First-principles data

Calculations on In4Ga2P3As3 [Cm, No. 8] (-1.5% biaxial strain parallel to (001)) with SCAN yield a directionally averaged hole effective mass (harmonic mean) of 0.122 m₀.